IrF6/SiH4 thermal ALD process for Ir on Ir(111), doses: 10 Pa for 2 s then 100 Pa for 10 s, with 5 s purges by a mean-field microkinetic model on optB88-vdW//rev-vdW-DF2 (worse than guessing on published processes) (remark: this model missed its lab check; some by-products' volatility is assumed; self-limited growth) → net number of Ir atoms deposited per unit area per cycle at 400 °C 1.3 atoms/nm²